crystal & case & method & remark & result \\
\hline
P-substituted 2H-MoTe₂ (P63/mmc, 6.25% of the Te sublattice, 1.6×10²¹ dopants/cm³) & bulk layered crystal, periodic array of neutral dopants, at the undoped r2SCAN+rVV10 lattice, no spin-orbit coupling & HSE06 on r2SCAN+rVV10 geometries & not checked against measurements; its carriers are neither clearly free nor bound & doping-induced conduction band edge shift (aligned at the host cores) 0.100 eV; Bloch spectral weight of the CB edge 91 %; projection of the CBM state onto P 0.9 % \\
3.0×10²¹ cm⁻³ In-doped SiC (polytype 4H, P63mc, Si-site dopant fraction 6.25%) & periodic array of neutral dopants, site beside 4 C (hexagonal), at the undoped r2SCAN lattice, site symmetry 3m, no spin-orbit coupling & r2SCAN & not checked against measurements; another form is close in energy, and other methods may prefer it; its carriers are neither clearly free nor bound & doping-induced conduction band edge shift (aligned at the host cores) 0.217 eV; Bloch spectral weight of the CB edge 91 %; projection of the CBM state onto In 4.4 %; difference in conduction band edge energy between spin channels (minority minus majority) 0.021 eV \\
bulk GaN (P63mc) in which germanium occupies 2.78% of the nitrogen positions (impurity density 1.2×10²¹ cm⁻³) & periodic array of neutral dopants, at the undoped r2SCAN lattice, no spin-orbit coupling & TASK on r2SCAN geometries & not checked against measurements & doping-induced conduction band edge shift (aligned at the host cores) 0.090 eV; Bloch spectral weight of the CB edge 93 %; projection of the CBM state onto Ge 0.9 %; difference in conduction band edge energy between spin channels (minority minus majority) 0.015 eV \\